Sb on Si's site with added H near the interface of nitrided SiO2 on the polar faces of 4H-SiC, 3.1 Å into the 4H-SiC from interface 1, the Si face, (0001), of 4H-SiC against nitrided SiO2 by r2SCAN (remark: one site in one model; its depth differs with its charge; the same calculation in HSE06 missed its lab check) → (+2/0) charge transition level above the VBM of 4H-SiC 0.65 eV